Simulation summary

Task: estimate the AM05 result for substitutional Ga on the Ge site (site 1 of 2) in Hf₃Ge₃N₈ (C2) (1/6 substitution).
Answer: net spin moment of the cell 0.984 μB and largest spin moment on one atom 0.139 μB

Task: estimate the DFT-PBEsol result for substitutional Y on the Cm site in CmO₂ (Fm3̄m) (1/8 substitution).
Answer: net spin moment of the cell 41 μB and largest spin moment on one atom 5.619 μB

Q: What does mTASK give for a neutral La-site vacancy in lanthanum indium oxide (LaInO₃) (P2₁/m) (supercell size: 30 atoms)?
A: The net spin moment of the cell is 3 μB and the largest spin moment on one atom is 0.712 μB.

Q: What does DFT (LDA) give for a neutral Zn antisite on the Mn site in manganese zinc fluoride (MnZnF₄) (Pnc2) (supercell size: 24 atoms) (remark: not the ground state)?
A: The net spin moment of the cell is 15 μB and the largest spin moment on one atom is 4.865 μB.

Q: What does DFT (LDA) give for substitutional Ge on the Al site in silver copper aluminum sulfide (AgCuAl₂S₄) (I4̄2m) (1/8 substitution) (remark: doubtful)?
A: The net spin moment of the cell is 0.031 μB and the largest spin moment on one atom is 0.007 μB.

Q: What does optB88-vdW give for substitutional Se on the Li site in ferroelectric TaLiO₃ (1/8 substitution)?
A: The net spin moment of the cell is 0.997 μB and the largest spin moment on one atom is 0.416 μB.

Q: What does DFT-r2SCAN give for N substituting for O (2-fold site) in H8CdCuO4Cl4 (P-1) (1 in 8)?
A: The net spin moment of the cell is 1 μB and the largest spin moment on one atom is 0.661 μB.

Task: estimate the r²SCAN+rVV10 result for Zn substituting for Ta in M-type LuTaO4 (C2/c) (1 in 4).
Answer: net spin moment of the cell 3 μB and largest spin moment on one atom 0.766 μB

Task: estimate the LAK result for substitutional Ba on the Y site (site 2 of 2) in hexagonal InYO₃ (P6₃cm) (1/6 substitution).
Answer: net spin moment of the cell 1 μB and largest spin moment on one atom 0.096 μB

Q: What does DFT-PBEsol give for Au substituting for Ni in Fe3Ni (I4/mmm) (1 in 9)?
A: The net spin moment of the cell is 69.88 μB and the largest spin moment on one atom is 2.525 μB.

Q: What does DFT-r2SCAN give for substitutional Ga on the Sn site in magnesium lead tin selenide (MgPbSnSe₃) (P3m1) (1/4 substitution) (remark: doubtful)?
A: The net spin moment of the cell is 0.222 μB and the largest spin moment on one atom is 0.057 μB.

Task: estimate the DFT-r2SCAN result for ZrFe₄Au intermetallic (F4̄3m).
Answer: net spin moment of the cell 36.84 μB and largest spin moment on one atom 2.653 μB